Computed values

| formula | symmetry | observed | method | result |
|---|---|---|---|---|
| rock-salt barium oxide | Fm$\bar{3}$m | BaO (phase not stated): electron mass = 0.86 m_e (500 to 700 K, polaron, Hall mobility) | r2SCAN | density-of-states mass of the electrons 1.19 mₑ; electron mass in the lightest direction 0.51 mₑ; electron mass in the heaviest direction 0.51 mₑ; electrons' distance to the next band at their edge 4.23 eV; density-of-states mass of the holes 3.82 mₑ; hole mass in the lightest direction 1.05 mₑ |
| TlSeH | I4/m | - | G₀W₀@r2SCAN (with r2SCAN's spin-orbit coupling added) | calculated least direct gap by G0W0 with spin-orbit coupling 1.39 eV; calculated excess of the least direct gap over the band gap by G0W0 with spin-orbit coupling 0.02 eV |
| NaLi3Ge2 | P63/mmc | - | r2SCAN | volume 19 Å³/atom |
| AcB$_2$C$_2$ | I4/mcm | - | PBEsol, Reuss's bound at 300 K | Reuss bulk modulus at 300 K by PBEsol 147 GPa |